HSE06-D3(BJ)//r2SCAN+rVV10 run on (101) surface of α-cristobalite SiO2 with 4.9 fluorine atoms per square nanometer, etch step (*O)SiF3 + ClF3(g) → *OClF2 + SiF4(g) (ClF3 breaking the last Si-O back bond; once the site has reacted with 2 HF), simulation box with 1.63 nm² in-plane area (remark: not checked against measurements; other bonds change too) finished: reaction energy from separated reactants to separated products = -0.04 eV, reaction energy ΔEr (free reactants to adsorbed products, desorption excluded) = -0.28 eV
transition-state theory with Eckart tunneling on CCSD(T)//ωB97X-D3(BJ) run on the gas-phase oxygen transfer Ir(CH2CHCH2)(CO)2 + N2O → IrO(CH2CHCH2)(CO)2 + N2 (remark: the same calculation in ωB97M-V missed its lab check on rates; a far lower saddle may exist; its basis overbinds saddles with such heavy atoms, so the barrier is probably too low) finished: log10 of the high-pressure-limit rate constant (cm³ molecule⁻¹ s⁻¹) at 100 °C = -36.2, log10 of the high-pressure-limit rate constant (cm³ molecule⁻¹ s⁻¹) at 200 °C = -31.2, log10 of the high-pressure-limit rate constant (cm³ molecule⁻¹ s⁻¹) at 300 °C = -28.0, log10 of the high-pressure-limit rate constant (cm³ molecule⁻¹ s⁻¹) at 400 °C = -25.7
DFT-r2SCAN run on monoclinic ZrO2 (P21/c), Rh on Zr's site, charge -3, atom: Rh with 4 O at 1.99 to 2.09 Å and 1 Zr at 2.72 Å, part of the defect finished: ground-state q_Bader(Rh) = 0.64 e
DFT-r2SCAN run on anatase titanium dioxide (I4_1/amd), vanadium replacing titanium, total magnetic moment 1 μB for q = 0 and 2 μB for q = -1 (remark: such values missed their lab check) finished: structural relaxation energy of the q = 0 state from the atomic positions of the q = -1 state = 0.64 eV, Huang–Rhys factor S for relaxation in charge state 0 from the geometry of charge state -1 = 11, effective phonon energy ħΩ in charge state 0, along the 0/-1 configuration coordinate = 45 meV, effective phonon energy ħΩ in charge state -1, along the 0/-1 configuration coordinate = 41 meV